Calculated properties

B3LYP-D4/C-PCM with no outer waters predicts that [Ag(C2H3O2)2]⁻ in aqueous solution (linear, singlet, ligand bound by 2 carboxyl O; ligand, in any protonation state: acetate) has a zero-point energy (ZPE) of 260.9 kJ mol⁻¹ and a coordination number of Ag of 2.